Calculated properties

Within HISS, a zinc dopant on a zirconium site (Zn_Zr) in monoclinic ZrO2 (P21/c) (net spin 0 μB at charge 0 and 1 μB at charge -1) (remark: one charge is never the lowest (negative U); one vibration describes it poorly; from an extrapolated curve; such values missed their lab check) is found to have a dimensionless Huang–Rhys coupling constant S for the defect relaxing in charge state 0 from its charge -1 geometry of 45 and a dimensionless Huang–Rhys coupling constant S for the defect relaxing in charge state -1 from its charge 0 geometry of 150.